Simulation summary

- pristine Pt(111), dichlorobis(cyclopentadienyl)hafnium adsorbed, in-plane cell area 1.07 nm²: r2SCAN+rVV10 (remark: a lower, reacted state exists; its electronic state is in doubt) molecular adsorption energy (negative if bound) -1.65 eV
- pristine Co(0001), reaction Hacac → acac* + H* (by O-H scission; Hacac = acetylacetone (enol)), in-plane cell area 0.84 nm²: r2SCAN+rVV10 Bader charge of the reacting Co atom at the transition state 0.17 e, Bader charge of the reacting O atom at the transition state -1.08 e, Bader charge of the reacting H atom at the transition state 0.10 e